DFT results

hybrid DFT (HSE06) run on vacancy on the Si site near the interface of SiO2 and relaxed Si0.25Ge0.75 (001), 1.0 Å into the Si0.25Ge0.75 from interface 1, at a site bonded to 1 Ge + 1 O + 2 Si (remark: one site in one model; one charge is only metastable; a nearby site is lower; a lower state of another sort isn't counted; includes a wider rearrangement of the stack; its rebonding leaves an atom further out short of a bond; this method missed its lab check) finished: Franck–Condon (vertical) charge transition level, +1 → 0, above the Si0.25Ge0.75 valence band edge = 0.08 eV, energy gained by relaxing the defect in charge state 0 from the geometry of charge state +1 = 0.45 eV, ΔQ (+1/0) = 5.4 amu^½ Å